AuCu3Hg4 (P4/mmm) (on the lattice of AuCu3Zn4) was studied in DFT (r2SCAN), where its mean nearest-neighbour (NN) spacing equals 2.592 angstrom and its avg. NN distance at the Hg site (12 neighbors) equals 2.664 angstrom.
ordered Sn<sub>0.25</sub>Si<sub>0.75</sub> (Cm) (constrained to the GeSi<sub>3</sub> lattice) was studied in DFT (r2SCAN), where its mean nearest-neighbour (NN) spacing equals 2.322 angstrom and its avg. NN distance at the Sn site (4 neighbors) equals 2.481 angstrom.
PbAgBi (P6<sub>3</sub>mc) (constrained to the CdAgBi lattice) was studied in DFT (r2SCAN), where its mean nearest-neighbour (NN) spacing equals 2.869 angstrom and its avg. NN distance at the Pb site (9 neighbors) equals 3.229 angstrom.
Ti4Ga3Hg (I4/mmm) (on the lattice of Ti4Cu3Hg) was studied in DFT (r2SCAN), where its mean nearest-neighbour (NN) spacing equals 2.750 angstrom and its avg. NN distance at the Ga site (12 neighbors) equals 2.776 angstrom.